CaPt2B2C (I4/mmm), neutral point defect V(B), supercell size: 30 atoms | optB88-vdW | density of states within about 0.4 eV of the Fermi level 0.226 states/eV per atom
TiWNi2Si2 (P21/m), Mn substituting for Ni (site 2 of 2), 1 in 8 | DFT (PBEsol) | density of states within about 0.4 eV of the Fermi level 0.589 states/eV per atom
Hf2Fe2IrRhAlIn (I2_12_12_1) | rev-vdW-DF2 (remark: doubtful: it includes the strain energy of another functional's geometry) | formation energy -0.60 eV/atom
Ba4AuAg2 (C2/m), (110) surface, 13.8 Å film | PET-OMAD-S (machine-learned potential) | surface energy 0.40 J/m2
C11b Ti2Pd, point defect W(Ti), 1 in every 18 substituted | SCAN+rVV10 (remark: doubtful: it includes the strain energy of another functional's geometry) | substitution energy 1.39 eV
Hf5Co2Au (I4/mcm), neutral point defect Hf(Co), supercell size: 32 atoms | DFT (PBEsol) | density of states within about 0.4 eV of the Fermi level 0.953 states/eV per atom
CdSn4Se5 (I4), neutral point defect Cd(Se) (next to 2 Cd and 4 Sn), supercell size: 30 atoms, reference: pure elements | vdW-DF-cx (remark: doubtful: it includes the strain energy of another functional's geometry) | formation energy 2.22 eV
Mo2VSe5Te (Cm), sheet, 2 layers | r2SCAN+D3(BJ) | net magnetic moment 0.10 μB/atom